Simulation summary

| formula | space group | system | method | remark | formation energy in the 0 charge state with the Fermi level at the valence band maximum [eV] | formation energy for E_F in the middle of the band gap [eV] |
|---|---|---|---|---|---|---|
| rhombohedral Bi2Se3 | R-3m | interstitial Ar, in the growth that favours it most, with chemical potentials relative to the elements of 0 eV for Ar | r2SCAN+rVV10 with HSE06 band edges | a lower state may be missing; not converged with the cell's size; not checked against measurements | 2.08 | 2.08 |